Simulation summary

Q: What does HSE06 hybrid DFT give for CaSr2Sb2 (space group P-3m1)?
A: The electron effective mass m* is 0.40 m0.

Task: estimate the GGA-PBEsol result for Ga5PAs2Sb2 (space group R3m).
Answer: atomic volume 24.4 Å³ per atom